Computed values

1. CH3 adsorbed on Al-terminated θ-CuAl2(001) precovered with 3.8 (Cp) per nm², 1.83 nm² cell: rev-vdW-DF2 (remark: the surface itself rearranges; the search may have missed a lower arrangement of the layer) net Bader charge on the adsorbate -0.72 e, work function change on adsorption 0.10 eV, highest harmonic wavenumber of the adsorbate 3058 cm-1
2. HCOOH adsorbate on molybdenum (321) with ethylbenzene preadsorbed at an areal density of 1.2 nm⁻², 1.67 nm² cell, PhEt: ethylbenzene: rev-vdW-DF2 net Bader charge on the adsorbate -0.85 e, work function change on adsorption 0.09 eV, highest harmonic wavenumber of the adsorbate 3380 cm-1
3. Ru(cyclo[CH₂CHCHCHCHCH])* on Al/Ru-terminated RuAl(110): rev-vdW-DF2 (remark: an adsorbate's ring lies on the surface, and has nearly left its metal) net Bader charge on the adsorbate -0.90 e, work function change on adsorption (one adsorbate per 1.01 nm²) -0.83 eV, highest harmonic wavenumber of the adsorbate 3055 cm-1
4. Ir(100) with adsorbed CH₃C(O)O: rev-vdW-DF2 net Bader charge on the adsorbate -0.45 e, work function change on adsorption (one adsorbate per 1.19 nm²) -0.75 eV, highest harmonic wavenumber of the adsorbate 3076 cm-1
5. HCOOH adsorbed on Rh(111) precovered with 3.0 PF3 per nm², 1.01 nm² cell: rev-vdW-DF2 net Bader charge on the adsorbate 0.01 e, work function change on adsorption -0.47 eV, highest harmonic wavenumber of the adsorbate 3017 cm-1
6. HF adsorbed on Ru(0001) precovered with 13.8 O per nm², 1.02 nm² cell: rev-vdW-DF2 net Bader charge on the adsorbate -0.02 e, work function change on adsorption 0.37 eV, highest harmonic wavenumber of the adsorbate 3677 cm-1
7. cyclo-[C(CHCH₂)CHCHCHCH] on Al-terminated NiAl(100): rev-vdW-DF2 net Bader charge on the adsorbate -2.23 e, work function change on adsorption (one adsorbate per 1.0 nm²) -0.50 eV, highest harmonic wavenumber of the adsorbate 3104 cm-1